Computed values

Within DFT (PBEsol), SrPdAuAsSb (P4/nmm) is found to have an energy of formation of -0.67 eV/atom.